Computed values

Formula; System; Theory; Remark; Result
4H-SiC; complex formed by the Si vacancy and vanadium substituting for Si, Si(h) and Si(k) sites, total magnetization 1 μ_B (q = -2) and 0 μ_B (q = -3); DFT (r2SCAN); "the spin is unsure; may be a broken-symmetry spin state; such energies were too low in their lab check"; "vertical electron photoionization energy of the defect in charge state -3 0.46 eV; vertical emission energy for recombination of a valence band hole with the defect in charge state -3 2.14 eV"
silicon-doped InSb (F-43m) with a dopant concentration of 4.5×10²⁰ atoms/cm³ (3.12% of the antimony replaced); periodic impurity array (q = 0), undoped r2SCAN+rVV10 latt. params., w/o SOC; HSE06 on r2SCAN geometries; this method missed its lab check; "increase in the optical absorption threshold energy 0.385 eV; optical m* for p-type carriers 0.370 m_0; unscreened plasma energy ħω_p 1.30 eV"
amorphous Ga-Zn oxide (Ga:Zn = 2:1); "O atom (neighbours Ga at 1.85 Å (which has 4 O), Ga at 1.87 Å (4 O), Ga at 1.92 Å (4 O); 3.99 Å from the defect) at an O vacancy (charge +2; the missing O was bonded to 2 Ga and 1 Zn; nearest metals Ga at 2.1 Å, Zn at 2.1 Å, Ga at 2.5 Å, Zn at 2.8 Å and Ga at 3.1 Å)"; LAK on r2SCAN geometries; "such values missed their lab check; a learned potential made the glass; includes a lasting rearrangement of the glass"; "¹⁷O C_Q 5.24 MHz; quadrupole asymmetry parameter η 0.33"
hydroxylated m-HfO2(-111) (2.3 terminal OH and 2.3 μ-OH per nm²); "band of the Hf-O stretch of O bonded to Hf and Si (mixed with the bend of SiH bonded to Hf and two O; the lower in wavenumber of 2 such; one mode per cell) at the reacting site after the step O-H* + SiH3(NSi2H6) → O-SiH3* + disilazane, lateral cell size 1.3 nm²"; r2SCAN+rVV10; "the product may have lower forms; less sure, as it couples to atoms that were held"; relative weight of the specified vibration in the band 34 %
reaction HCOOH* → CHOH* + O* on Ir(111) precovered with 1.9 hfac per nm²; 1.61 nm² cell, hfac: hexafluoroacetylacetonate; harmonic transition-state theory on RPBE//rev-vdW-DF2; the reactant is unbound in this method, so this means little; "log10 k_fwd (s⁻¹) at 200 °C -4.7; log10 k_fwd (s⁻¹) at 300 °C -1.9; log10 k_fwd (s⁻¹) at 400 °C 0.1"
aqueous-phase [Hf(H3SiO4)(OH)2(H2O)3]+; "distorted octahedral, singlet, ligand bound by 1 O, protonated at O ×3; ligand, in any protonation state: silicate"; ωB97M-V/SMD//B3LYP-D4 with no outer waters; -; "orbital energy of the HOMO -11.054 eV; orbital energy of the possibly diffuse LUMO 0.381 eV; ΔG_solv (implicit solvent) -444.7 kJ/mol; electric dipole moment with respect to the center of mass 19.41 D"
intermediate of the gas-phase reaction HfCl4 + Si(OH)3(Si(OH)3) → Hf(Si(OH)3)Cl3 + SiCl(OH)3; "singlet, whose only reacting bonds are the old Si-Si and the new Si-Cl, off the path; second reactant: a molecular model of an oxygen vacancy, which is an Si-Si bond; surface modeled: silica"; PW6B95-D3(BJ)//ωB97X-D3(BJ); not checked against measurements; H − H(separated reactants) at 298 K -104.3 kJ/mol
In0.5Ga0.5As(110) with an overlayer of Al2O3; "Ga atom (bonded to 3 As at 2.40 to 2.42 Å; 2.6 Å from the defect's centre; 1.4 Å into the In0.5Ga0.5As from the interface) at an As dangling bond (backed by two Ga and one In) with added F (charge 0; 0.9 Å into the In0.5Ga0.5As from the interface) in a stack"; hybrid DFT (HSE06); "one small model of the interface; the alloy is an ordered stand-in"; ground-state IAO charge of Ga 0.26 e